Calculated properties

We ran DFT (r2SCAN) on Ti2VZn [Cmmm] and found that its mean atomic volume is 15.3 Å³ per atom.